Computed values

Task: estimate the r²SCAN result for the point defect Mn_Hf in ZrHfO4 [Pc, No. 7] (spin magnetic moments of 4 and 5 μB in charge states -1 and -2, respectively).
Answer: offset ΔQ of the potential energy curve minima for charge states -1 and -2 2.65 amu^½ Å and largest single-atom relaxation between charge states -1 and -2 0.19 Å

Q: What does DD-r²SCAN give for the point defect Pd_Hf in m-HfO2 (overall spin moment 1 μB when the defect charge is -1, 0 μB when it is -2, metastable arrangement when it is -2) (remark: a lower electronic state was found)?
A: The offset ΔQ of the potential energy curve minima for charge states -1 and -2 is 2.43 amu^½ Å and the largest single-atom relaxation between charge states -1 and -2 is 0.26 Å.

Task: estimate the r²SCAN result for Sb on Si's site in beta-Si3N4 [P63/m] (net spin 1 μB at charge 0 and 0 μB at charge -1, in a metastable form at charge -1) (remark: one charge is never the lowest (negative U)).
Answer: offset ΔQ of the potential energy curve minima for charge states 0 and -1 2.65 amu^½ Å and largest single-atom relaxation between charge states 0 and -1 0.33 Å

Task: estimate the DD-r²SCAN result for the C_Si–As_Si center in Si (spin magnetic moments of 1 and 0 μB in charge states 0 and -1, respectively) (remark: the pair isn't bound at some charges).
Answer: offset ΔQ of the potential energy curve minima for charge states 0 and -1 1.06 amu^½ Å and largest single-atom relaxation between charge states 0 and -1 0.15 Å

Q: What does DD-r²SCAN give for Mn on Ga's site next to a vacancy of Ga in wurtzite GaN [P63mc] (net spin 2 μB at charge -1 and 3 μB at charge -2) (remark: the spin is unsure; may be a broken-symmetry spin state)?
A: The offset ΔQ of the potential energy curve minima for charge states -1 and -2 is 1.70 amu^½ Å and the largest single-atom relaxation between charge states -1 and -2 is 0.11 Å.

Q: What does HISS give for the point defect B_i in zinc-blende SiGe (ordered compound, not a random alloy, M_tot(q = +1) = 0 μB, M_tot(q = 0) = 1 μB, q = 0 in a local, not global, energy minimum) (remark: one charge is never the lowest (negative U))?
A: The offset ΔQ of the potential energy curve minima for charge states +1 and 0 is 9.53 amu^½ Å and the largest single-atom relaxation between charge states +1 and 0 is 1.10 Å.

Task: estimate the r²SCAN result for the point defect Ir_Ga in CuAu-type GaInAs2 (spin magnetic moments of 0 and 1 μB in charge states +2 and +1, respectively) (remark: one charge would lose its carrier to a band).
Answer: offset ΔQ of the potential energy curve minima for charge states +2 and +1 2.63 amu^½ Å and largest single-atom relaxation between charge states +2 and +1 0.10 Å

Q: What does DD-r²SCAN give for the point defect H_i in zircon-type HfSiO4 (spin magnetic moments of 1 and 0 μB in charge states 0 and -1, respectively) (remark: one charge is never the lowest (negative U))?
A: The offset ΔQ of the potential energy curve minima for charge states 0 and -1 is 3.04 amu^½ Å and the largest single-atom relaxation between charge states 0 and -1 is 0.74 Å.

Q: What does HSE give for the point defect Ru_i in alpha-Al2O3 (spin magnetic moments of 1 and 0 μB in charge states -1 and -2, respectively) (remark: one charge is never the lowest (negative U))?
A: The offset ΔQ of the potential energy curve minima for charge states -1 and -2 is 3.87 amu^½ Å and the largest single-atom relaxation between charge states -1 and -2 is 0.33 Å.

Q: What does HSE give for the V_Si–V_O center in α-quartz SiO2 (overall spin moment 0 μB when the defect charge is +2, 1 μB when it is +1, metastable arrangement when it is +1) (remark: one charge is never the lowest (negative U); an unsure charge correction)?
A: The offset ΔQ of the potential energy curve minima for charge states +2 and +1 is 3.46 amu^½ Å and the largest single-atom relaxation between charge states +2 and +1 is 0.49 Å.

Q: What does DD-r²SCAN give for the point defect Be_C in 4H-SiC (at the k site of C, total magnetic moment 0 μ_B for q = +4 and 1 μ_B for q = +3) (remark: it has rearranged away from the named sites; an unsure charge correction)?
A: The offset ΔQ of the potential energy curve minima for charge states +4 and +3 is 1.45 amu^½ Å and the largest single-atom relaxation between charge states +4 and +3 is 0.17 Å.

Q: What does HSE give for an O vacancy near the interface of nitrided SiO2 on the polar faces of 4H-SiC (3.9 Å into the amorphous SiO2 from interface 1, the Si face, (0001), of 4H-SiC against nitrided SiO2, at a site bonded to 2 Si) (remark: one site in one model; one charge is only metastable; this method missed its lab check; includes rebonding)?
A: The total mass-weighted displacement, +1/0 is 7.3 amu^½ Å.

Task: estimate the HISS result for the point defect V_Ga in monoclinic Ga2O3 (at the Ga site with 4 O neighbors (average distance 1.84 Å), spin moment 1 μB in the -2 charge state and 0 μB in the -3 charge state, with the -3 charge state in a metastable structure) (remark: one charge is never the lowest (negative U); an unsure charge correction).
Answer: offset ΔQ of the potential energy curve minima for charge states -2 and -3 2.54 amu^½ Å and largest single-atom relaxation between charge states -2 and -3 0.19 Å

Q: What does HSE give for oxygen vacancy (V_O) close to the interface between amorphous HfO2 and amorphous In3GaZn2O8 (6.6 Å from interface 2 in a-In3GaZn2O8, coordinated by 1 Ga, 1 In and 1 Zn) (remark: one site in one model; the glass itself may hold the carrier; the defect moves or rebonds away from this site; a nearby site is lower; a lower state of another sort isn't counted; not converged with the cell's size; a lower structure may be missing; this method missed its lab check; includes rebonding)?
A: The total mass-weighted displacement, +2/0 is 21.1 amu^½ Å.

Task: estimate the HSE result for oxygen vacancy near the interface of germanium (001) with GeO2 (within a-GeO2, 2.5 Å beyond interface 2, first shell of 2 Ge) (remark: one site in one model; one charge is only metastable; not converged with the cell's size; this method missed its lab check).
Answer: total mass-weighted displacement, +2/+1 7.6 amu^½ Å

Task: estimate the r²SCAN result for the point defect Ru_Ga in GaP (spin magnetic moments of 1 and 2 μB in charge states 0 and -1, respectively) (remark: the spin is unsure).
Answer: offset ΔQ of the potential energy curve minima for charge states 0 and -1 1.95 amu^½ Å and largest single-atom relaxation between charge states 0 and -1 0.10 Å

Q: What does HSE give for interstitial H near the interface of Al2O3 on As-terminated In0.5Ga0.5As(001) (1.3 Å inside In0.5Ga0.5As from interface 2 between its bottom As-terminated (001) surface and Al2O3, bound to 1 As in the +1 charge state and 1 As in the -1 state) (remark: one site in one model; one charge is only metastable; not converged with the cell's size; this method missed its lab check; includes rebonding)?
A: The total mass-weighted displacement, +1/-1 is 22.6 amu^½ Å.